Calculated properties

amorphous Zr62Ni38 | r2SCAN (remark: a learned potential made the glass) | material density: 7.197 g/cm3 | average number of nearest neighbors per atom: 12.2 | average nearest-neighbor bond length: 2.956 Å | formation energy per atom: -0.225 eV per atom
amorphous Si52Sr35Al13 oxide | r2SCAN+rVV10 (remark: a learned potential made the glass) | material density: 3.220 g/cm3 | elastic modulus: 62.2 GPa | mean coordination of the cations: 4.99 | average nearest-neighbor bond length: 2.102 Å | formation energy per atom: -3.17 eV per atom
amorphous Se₆₅Ge₂₅Sb₁₀ | r2SCAN+rVV10 (remark: a learned potential made the glass) | material density: 4.407 g/cm3 | elastic modulus: 16.0 GPa | average number of nearest neighbors per atom: 2.61 | average nearest-neighbor bond length: 2.438 Å | formation energy per atom: -0.206 eV per atom
amorphous Si₀.₇Ca₀.₂₄Al₀.₀₆O₀.₄₁N₀.₈₈ | r2SCAN+rVV10 (remark: a learned potential made the glass) | material density: 2.880 g/cm3 | elastic modulus: 150 GPa | mean coordination of the cations: 4.47 | average nearest-neighbor bond length: 1.975 Å | formation energy per atom: -1.80 eV per atom
amorphous Ga₃₀Ge₂₀Te₅₀ | r2SCAN+rVV10 (remark: a learned potential made the glass) | material density: 5.402 g/cm3 | elastic modulus: 34.5 GPa | average number of nearest neighbors per atom: 3.28 | average nearest-neighbor bond length: 2.659 Å | formation energy per atom: -0.155 eV per atom
amorphous ZnO-In₂O₃-WO₃ (molar ratio 59.2:18.3:22.5) | r2SCAN+rVV10 (remark: a learned potential made the glass) | material density: 6.372 g/cm3 | elastic modulus: 78.9 GPa | mean coordination of the cations: 4.84 | average nearest-neighbor bond length: 2.018 Å | formation energy per atom: -1.82 eV per atom
amorphous Si₀.₆₈Al₀.₂La₀.₁₂O₁.₂₉N₀.₃₆ | a learned potential | mass density ρm: 3.114 g/cm3 | total atomic number density: 74.44 atoms/nm³ | average cation CN: 4.378
amorphous Zr₇₇Ni₂₃ | r2SCAN (remark: a learned potential made the glass) | material density: 6.894 g/cm3 | average number of nearest neighbors per atom: 12.4 | average nearest-neighbor bond length: 3.068 Å | formation energy per atom: -0.0955 eV per atom